SiO2(101) (α-cristobalite, 4.9 single silanols/nm²), band of the O-H stretch of weakly hydrogen-bonded OH bonded to Si (4 modes per cell) at the reacting site before the step O-H* + MoOCl4 → O-MoOCl3* + HCl, 1.6 nm² supercell | rev-vdW-DF2 | mean internuclear distance r of the bonds taking part in the stretch 0.981 Å
silicon (100)-(2×1) surface with one NH2 group and one hydrogen atom per dimer and the groups lined up on one side of the row, band of the Si-N stretch of NH2 bonded to Si (mixed with the motion of the slab's own bonds; one mode per cell) at the reacting site after the step N-H* + MoO2Cl2 → N-MoO2Cl* + HCl, 1.2 nm² supercell | rev-vdW-DF2 (remark: the product may have lower forms) | mean internuclear distance r of the bonds taking part in the stretch 1.776 Å